## non-crystalline InGaZnO4 formed by cooling at 270 kelvin per picosecond, H atom (of a hydroxyl; nearest O at 1.017 and 1.56 Å; its O has Ga at 1.89 Å (which has 4 O), Zn at 2.00 Å (4 O), In at 2.48 Å (6 O)) at interstitial H (charge +1; as a hydroxyl; nearest metals Zn at 2.4 Å, In at 2.6 Å, Ga at 2.6 Å, In at 2.8 Å and In at 2.9 Å)
r2SCAN results
remark: such values missed their lab check, which had only other elements; a learned potential made the glass
quadrupole coupling C_Q of ²H: 0.156 MHz
field-gradient asymmetry η: 0.04

## tetragonal (P42/nmc) HfO2 with Si on 6.25% of the cation sites, clamped to the polar phase's (001) plane at -1% biaxial strain, in its own lowest orientation, one quasi-random Hf30Si2O64 cell
PBEsol results
remark: the same calculation in r2SCAN+rVV10 missed its lab check; the tetragonal cell is distorted, and is tetragonal only on average
energy relative to the polar Pca21 film: -4.9 meV per formula unit

## otherwise hydrogen-terminated Si(110) surface, reaction F* + H* → HF(g) (recombinative desorption) at two bonded surface atoms (Si-F and Ge-H), 1.25 nm² cell
transition-state theory on HSE06-D3(BJ)//r²SCAN+rVV10 with a CCSD(T) cluster correction results
remark: r2SCAN+rVV10 missed its lab check on barriers; the products lie above the transition state
log10 of the rate constant of crossing the barrier in s⁻¹ (400 °C): -8.8
log10 of the rate constant of crossing the barrier in s⁻¹ (600 °C): -3.7
log10 of the rate constant of crossing the barrier in s⁻¹ (800 °C): -0.5
log10 of the rate constant of crossing the barrier in s⁻¹ (1000 °C): 1.7

## Ta (space group Im-3m), randomly placed interstitial H atoms, 12.0 per 100 lattice sites
PBEsol results
density: 16.8 g/cm³
volume change from the perfect crystal with as many sites (uncertain by 0.5 points or more): 1.9 %

## a-InGaZnO (In:Ga:Zn = 3:1:1), O atom (bonded to 3 In; 2.77 Å from the defect) at an O vacancy holding one H (charge +1; as H on metal; the missing O was bonded to 2 In, 1 Ga and 1 Zn; nearest metals Ga at 1.9 Å, In at 2.4 Å, In at 2.5 Å, Zn at 2.6 Å and In at 3.4 Å)
LAK on r²SCAN geometries results
remark: such values missed their lab check; a learned potential made the glass
quadrupole coupling C_Q of ¹⁷O: 4.47 MHz

## gallium phosphide, F at the P position, charge +2, F relaxed off the site, no free-carrier scattering, 1e20 defects/cm³
r²SCAN + T-matrix and Boltzmann transport results
remark: this method missed its lab check on dopants that give free carriers
mean phonon-defect scattering rate from the mass change alone (0.5 THz): 0.00027 ns⁻¹
mean phonon-defect scattering rate from the mass change alone (1 THz): 0.0045 ns⁻¹
mean phonon-defect scattering rate from the mass change alone (1.5 THz): 0.025 ns⁻¹
mean phonon-defect scattering rate from the mass change alone (2 THz): 0.099 ns⁻¹
mean phonon-defect scattering rate from the mass change alone (3 THz): 0.95 ns⁻¹

## silicon, In on a lattice site neighboring Au on a lattice site, net spin 2 μB at charge 0 and 1 μB at charge -1
HISS results
remark: the spin is unsure; this method missed its lab check
transition level above valence band (0/-1): 0.80 eV
transition level below conduction band (0/-1): 0.62 eV

## gas-phase reaction VI2 → VI + I
a collision-limit estimate on r²SCAN-D4//PBE0-D3(BJ) results
remark: not checked against measurements
log10 of an upper bound on the high-pressure rate constant in s⁻¹ (200 °C): -18.5
log10 of an upper bound on the high-pressure rate constant in s⁻¹ (300 °C): -12.3
log10 of an upper bound on the high-pressure rate constant in s⁻¹ (400 °C): -8.0